Ti2Nb4Ni5Ru [I4mm]; optB86b-vdW (remark: doubtful: it includes the strain energy of another functional's geometry); E_mix (ref. TiNb2Ru3 and TiNb2Ni3, both P4/mmm): -6.526 meV/atom